Simulation summary

crystal, symmetry, system, theory, average DOS within approximately ±0.4 eV of the Fermi level [states/eV per atom]
AlYSi, I4_1md, "neutral missing yttrium atom (v_{Y}), 30-atom supercell", r²SCAN, 0.268
BiSc2S, R-3m, "tungsten incorporated on the bismuth sublattice (W_{Bi}), 1-in-7 replacement", OFR2, 0.619